Computed values

- Ir2PtNi (I-4m2): DFT-r2SCAN average DOS within approximately ±0.4 eV of the Fermi level 1.100 states/eV per atom
- trigonal CMoV (P3m1), 1/1 superlattice: HSE12s average DOS within approximately ±0.4 eV of the Fermi level 0.397 states/eV per atom
- monoclinic Ga2Y (C2/m): v2-sregTM average DOS within approximately ±0.4 eV of the Fermi level 0.457 states/eV per atom
- ZrS2 (Fm-3m): DFT (LDA) average DOS within approximately ±0.4 eV of the Fermi level 0.412 states/eV per atom
- Zr4FeCo (I422): r2SCAN+rVV10 average DOS within approximately ±0.4 eV of the Fermi level 0.940 states/eV per atom
- rhombohedral AsS2SbSc4 (R-3m), 1/1 superlattice: DFT-r2SCAN average DOS within approximately ±0.4 eV of the Fermi level 0.418 states/eV per atom
- tetragonal NbPd (P4/nmm): revTPSS average DOS within approximately ±0.4 eV of the Fermi level 0.795 states/eV per atom
- Pt3Rh3Mg4In2 (Pmma), 2 + 2 superlattice: DFT-HSE06 average DOS within approximately ±0.4 eV of the Fermi level 0.196 states/eV per atom
- monoclinic Hf2Rh3RuZr2 (Cm), 2/2 superlattice: DFT-r2SCAN average DOS within approximately ±0.4 eV of the Fermi level 0.433 states/eV per atom
- tetragonal GeSiV2Zr2 (P4mm): DFT-r2SCAN average DOS within approximately ±0.4 eV of the Fermi level 0.479 states/eV per atom
- tetragonal La2Si2TiZr (P-4m2): rSCAN average DOS within approximately ±0.4 eV of the Fermi level 1.128 states/eV per atom
- hexagonal InPdPtY (P63mc): vdW-DF-C09 average DOS within approximately ±0.4 eV of the Fermi level 0.530 states/eV per atom